First-principles data

* Y2Zr3O9 (space group P-1): DFT-r2SCAN theoretical density 5.65 g/cm3, energy above the lowest-energy combination of other phases 32 meV/atom, cohesive energy 7.41 eV atom⁻¹
* Ba₁₀HgPtV₆O₂₄ (space group P3̄, No. 147): r2SCAN+U theoretical density 5.37 g/cm3, energy above the lowest-energy combination of other phases 38 meV/atom
* KNaSb2O6 (space group R-3): DFT-r2SCAN theoretical density 4.71 g/cm3, energy above the lowest-energy combination of other phases 6 meV/atom, cohesive energy 4.19 eV atom⁻¹
* gallium orthoarsenate (space group Cmmm, No. 65): DFT-r2SCAN theoretical density 6.06 g/cm3, energy above the lowest-energy combination of other phases 34 meV/atom, cohesive energy 4.46 eV atom⁻¹; vs experimental value: GaAsO4 (hexagonal, P3121): density = 4.2 g/cm³
* ZnGa₄As₄S (space group Cm, No. 8): DFT-r2SCAN theoretical density 5.06 g/cm3, energy above the lowest-energy combination of other phases 35 meV/atom, cohesive energy 3.25 eV atom⁻¹
* Sc2AlN (space group P63/mmc): DFT-r2SCAN theoretical density 3.37 g/cm3, energy above the lowest-energy combination of other phases 118 meV/atom, cohesive energy 5.35 eV atom⁻¹, total density of states (TDOS) at E_F 0.54 per eV per atom
* Tl₃Te₄ (space group I4̄3d, No. 220): r2SCAN+rVV10 theoretical density 8.42 g/cm3, energy above the lowest-energy combination of other phases 186 meV/atom, cohesive energy 2.49 eV atom⁻¹, total density of states (TDOS) at E_F 0.32 per eV per atom
* Au₅HgSi (space group P4/mmm, No. 123): DFT-r2SCAN theoretical density 15.88 g/cm3, energy above the lowest-energy combination of other phases 44 meV/atom, cohesive energy 3.15 eV atom⁻¹, total density of states (TDOS) at E_F 0.31 per eV per atom